Simulation summary

## CoCuAl5 (space group R3m)
MVS results
density of states within about 0.2 eV of the Fermi level: 0.346 states/eV per atom
spin polarisation near the Fermi level: -29.77 %
largest spin moment on one atom: 1.102 μB

## MgHf4N5 (space group No. 87), +1.5% uniaxial strain along [001], other dimensions held
MACE-MPA-0 (machine-learned potential) results
energy relative to the unstrained cell: 3.308 meV/atom
uniaxial stress, positive in tension: 6.056 GPa